At the ωB97M-V//ωB97X-D3(BJ) level, the gas-phase reaction e + MnF4 → MnF3 + F⁺ + 2e (remark: not checked against measurements) shows a thermochemical threshold energy at 0 K of 19.69 eV.
According to B2GP-PLYP-D3(BJ)//ωB97X-D3(BJ), the gas-phase dissociative electron attachment e⁻ + CHF=CH → CHF + CH⁻ (parent molecule: 2-fluorovinyl radical) (remark: not checked against measurements) has a thermochemical threshold energy at 0 K of 5.24 eV.
According to r²SCAN-D4//ωB97X-D3(BJ), the gas-phase dissociative ionization e⁻ + Zn(OH)(Me-amd) → Zn(Me-amd)⁺ + OH + 2 e⁻ (Me-amd: N,N'-dimethylacetamidinato) (remark: not checked against measurements) has a thermochemical threshold energy at 0 K of 10.78 eV.
At the PBE0-D3(BJ)//ωB97X-D3(BJ) level, the gas-phase dissociative electron attachment e⁻ + Zr(vinyl)Cl3 → Zr(vinyl)Cl2 + Cl⁻ (remark: not checked against measurements) shows a thermochemical threshold energy at 0 K of 1.34 eV.
According to r²SCAN-D4//ωB97X-D3(BJ), the gas-phase dissociative electron attachment e⁻ + IrCp(C4H6) → IrCp⁻ + 1,3-C4H6 (ligand: butadiene) (remark: not checked against measurements) has a thermochemical threshold energy at 0 K of 3.50 eV.
At the PBE0-D3(BJ)//ωB97X-D3(BJ) level, electron-impact ion-pair formation from gas-phase SnF3I giving I⁺ and SnF3⁻ (remark: not checked against measurements) shows a thermochemical threshold energy at 0 K of 8.80 eV.
According to B2GP-PLYP-D3(BJ)//ωB97X-D3(BJ), the gas-phase dissociative ionization e⁻ + CoCl2(NHMe2) → CoCl(NHMe2) + Cl⁺ + 2 e⁻ (remark: not checked against measurements; spin-contaminated) has a thermochemical threshold energy at 0 K of 16.41 eV.
According to PBE0-D3(BJ)//ωB97X-D3(BJ), the gas-phase ion-pair formation e⁻ + AlMe2(NHMe) → AlMe(NHMe)⁺ + CH3⁻ + e⁻ (remark: not checked against measurements) has a thermochemical threshold energy at 0 K of 9.87 eV.
According to PBE0-D3(BJ)//ωB97X-D3(BJ), the gas-phase DEA reaction SiF2BrI + e⁻ → SiF2Br + I⁻ (remark: not checked against measurements) has a thermochemical threshold energy at 0 K of 0.23 eV.
According to CCSD(T)//ωB97X-D3(BJ), the gas-phase electron-impact dissociative ionization e + AlCl3(AsH3) → AlCl2(AsH3)⁺ + Cl + 2e (remark: not checked against measurements) has a thermochemical threshold energy at 0 K of 11.46 eV.
At the ωB97M-V//ωB97X-D3(BJ) level, the CF⁻ + CF2C fragmentation channel in DEA to gaseous C3F3 (parent molecule: trifluoropropargyl radical) (remark: not checked against measurements) shows a thermochemical threshold energy at 0 K of 4.73 eV.
According to B2GP-PLYP-D3(BJ)//ωB97X-D3(BJ), the gas-phase dissociative ionization e⁻ + Y(vinyl)Cl2 → YCl2⁺ + C2H3 + 2 e⁻ (remark: not checked against measurements) has a thermochemical threshold energy at 0 K of 10.09 eV.